Simulation summary

| Formula | Space group | Case | Method | Remark | Result |
|---|---|---|---|---|---|
| CdZnTeS | P3m1 | temperature: 300 | DFT-r2SCAN | - | largest eigenvalue of κ_lat (r2SCAN, phonon BTE, T = 300 K) 11.38 W m-1 K-1; direction-averaged phonon thermal conductivity of the isotopically pure crystal at room temperature from the Boltzmann transport equation with r2SCAN 10.98 W m-1 K-1; relative weight of four-phonon processes in the scattering of heat-conducting phonons at room temperature (r2SCAN Boltzmann transport) 22.8 %; mean free path above which phonons carry half of the heat at room temperature (Boltzmann transport, r²SCAN) 151.0 nm; lattice contribution to the thermal conductivity along a at room temperature (Boltzmann transport, r2SCAN functional) 11.38 W m-1 K-1; lattice thermal conductivity along the b axis at room temperature (BTE, r2SCAN) 11.38 W m-1 K-1 |
| ScWMoB₆ (scandium tungsten molybdenum boride) | Pbam | - | DFT-r2SCAN | - | atomic volume 9.4 Å³/atom |
| Be₄BC | P4/mmm | - | linear response in PBEsol | - | electron-phonon mass enhancement parameter λ 0.38 |
| Ti₃O₃N₂ | Cmcm | - | r2SCAN, quasi-harmonic to first order | - | r2SCAN-calculated average linear thermal expansivity at room temperature 6.3 ppm/K; average linear thermal expansion coefficient from 300 to 1000 K calculated with r2SCAN 7.7 ppm/K; r2SCAN Grüneisen parameter γ at room temperature 1.37; α_V B_T (300 K, r²SCAN) 3.58 MPa/K |
| AuGa₅Te₈ (gold gallium telluride) | P4̄2m | temperature: 300 | r2SCAN+rVV10 | - | direction-averaged phonon thermal conductivity of the isotopically pure crystal at room temperature from the Boltzmann transport equation with r2SCAN 1.42 W m-1 K-1; relative weight of four-phonon processes in the scattering of heat-conducting phonons at room temperature (r2SCAN Boltzmann transport) 15.2 %; mean free path above which phonons carry half of the heat at room temperature (Boltzmann transport, r²SCAN) 16.7 nm |
| intermetallic TiNbAl₂ | P4/mmm | - | DFT-PBEsol | - | total magnetic moment per atom 0.00 Bohr magnetons per atom |
| KMg₂BiSe (potassium magnesium bismuth selenide) | P2₁/c | (100) surface | r2SCAN+rVV10 | - | surface energy γ 0.46 J m-2 |
| intermetallic Rh₄ZnAl₃ | Im3̄m | - | DFT-r2SCAN | - | shear modulus 116 GPa; Young's modulus of elasticity 293 GPa |
| MgNb₂O₆ (magnesium niobium oxide) | Pbcn | (011) surface | DFT-r2SCAN | perhaps lowered by a distortion | surface energy γ 1.11 J m-2 |
| TlScZr₃Ti₄O₁₆ | P1 | - | r2SCANh, of the electrons alone, at long wavelengths | - | real part of the refractive index 1.875; double refraction 0.400 |
| Be₇GeN₆ | C222 | (011) surface | DFT-r2SCAN | - | surface energy γ 1.94 J m-2 |
| TaGeAs | P4/nmm | - | DFT-PBEsol | - | total magnetic moment per atom 0.00 Bohr magnetons per atom |
| YOF | P4/n | temperature: 300 | Boltzmann equation in PET-MAD, on a structure that the potential relaxed and DFT didn't | - | coherence fraction κ_C/κ_L at room temperature (MLIP, BTE) 14.85 %; four-phonon scattering fraction for heat-carrying phonons at room temperature (BTE, MLIP) 4.8 %; mean free path above which phonons carry half of the heat at room temperature (Boltzmann transport, machine-learned potential) 28.3 nm; κ_ph(300 K) along a from Boltzmann transport with a machine-learned force field 3.87 W m-1 K-1; lattice thermal conductivity κ_b at room temperature from BTE calculations with an ML potential 3.87 W m-1 K-1; c-axis lattice thermal conductivity at room temperature from the Boltzmann transport equation with a machine-learned potential 5.33 W m-1 K-1 |
| CaHg₂O₂ (calcium mercury oxide) | R3̄m | - | DFT-r2SCAN | - | computed E_gap 1.59 eV |
| WMo₂Sb₄AsTe₂ | I4/mmm | (100) surface | r2SCAN+rVV10 | - | surface energy γ 1.27 J m-2 |
| NdGeTaO₆ | P312 | - | r2SCANh | - | formation enthalpy -2.90 eV per atom |
| Cs₂HgSnTe₄ (cesium mercury tin telluride) | Fddd | temperature: 300 | r2SCAN+rVV10 | - | lattice thermal conductivity κ_L in the c direction at room temperature from the phonon BTE with the r2SCAN functional 0.25 W m-1 K-1 |
| W₂Mo₂P₃Te₂ | R3m | - | r2SCAN+D4 | - | shear modulus 55 GPa; Young's modulus of elasticity 135 GPa |
| Li₃LaTi₂Ta₂O₁₂ | Pn3̄ | - | HSE06, of the electrons alone, at long wavelengths | - | double refraction 0.000; real part of the refractive index 2.228 |
| CuAlAs₄ (copper aluminum arsenide) | P4₁ | - | DFT-r2SCAN | - | shear modulus 38 GPa; Young's modulus of elasticity 96 GPa |
| CsNaFe4As4 | P4/mmm | - | DFT-r2SCAN | - | formation enthalpy -0.32 eV per atom |
| anti-ThCr2Si2-type La₂BiO₂ | - | - | DFT-r2SCAN | - | 633 nm reflectivity contrast between light polarizations 24 points; redness minus yellowness (a* − b*) 38 |
| HgS (mercury sulfide) | Pnma | temperature: 300 | r2SCAN+rVV10 | - | largest eigenvalue of κ_lat (r2SCAN, phonon BTE, T = 300 K) 2.52 W m-1 K-1; direction-averaged phonon thermal conductivity of the isotopically pure crystal at room temperature from the Boltzmann transport equation with r2SCAN 1.40 W m-1 K-1; relative weight of four-phonon processes in the scattering of heat-conducting phonons at room temperature (r2SCAN Boltzmann transport) 30.8 %; mean free path above which phonons carry half of the heat at room temperature (Boltzmann transport, r²SCAN) 5.4 nm; lattice contribution to the thermal conductivity along a at room temperature (Boltzmann transport, r2SCAN functional) 2.52 W m-1 K-1; lattice thermal conductivity along the b axis at room temperature (BTE, r2SCAN) 0.73 W m-1 K-1 |
| Si₃P₄ | C2/m | - | DFT-HSE06 | - | computed E_gap 0.81 eV |
| Sr2HfO4 | Pbca | - | PBE0 | - | PBE0 band gap 6.41 eV |
| ScNb₃O₆ (scandium niobium oxide) | P6₃22 | temperature: 300 | DFT-r2SCAN | - | largest eigenvalue of κ_lat (r2SCAN, phonon BTE, T = 300 K) 33.37 W m-1 K-1; direction-averaged phonon thermal conductivity of the isotopically pure crystal at room temperature from the Boltzmann transport equation with r2SCAN 26.16 W m-1 K-1; relative weight of four-phonon processes in the scattering of heat-conducting phonons at room temperature (r2SCAN Boltzmann transport) 2.1 %; mean free path above which phonons carry half of the heat at room temperature (Boltzmann transport, r²SCAN) 67.4 nm; lattice contribution to the thermal conductivity along a at room temperature (Boltzmann transport, r2SCAN functional) 33.37 W m-1 K-1; lattice thermal conductivity along the b axis at room temperature (BTE, r2SCAN) 33.37 W m-1 K-1 |
| PbCoGeO₄ | P6₃ | - | r2SCAN+U | - | atomic volume 15.4 Å³/atom |
| LiTl₂IrO₆ (lithium thallium iridium oxide) | P2₁/c | (011) surface | DFT-r2SCAN | - | surface energy γ 0.70 J m-2 |
| In₄TeSe₂ | Pnnm | temperature: 300 | derived from AMSET without the carriers' screening of phonons (r2SCAN's bands fitted to HSE06's, with spin-orbit coupling), and from the phonons' Boltzmann equation (r2SCAN+rVV10) | - | ZT_max (n-type, T = 600 K, κ_ph scaled from 300 K) 0.72 |
| InGaTe2 | Cm | - | HSE06+D3 | - | formation enthalpy -0.37 eV per atom |
| HgCdAs2P2 | P41 | (001) surface | DFT-r2SCAN | may be polar | surface energy γ 0.60 J m-2 |
| NaTi2BrCl8 | C2/c | - | r2SCAN+U+rVV10 | - | total magnetic moment per atom 0.00 Bohr magnetons per atom |